First-principles data

Calculations on MnCrTiO4 (P41) with r²SCAN+U yield a net moment of 0.43 μB per atom.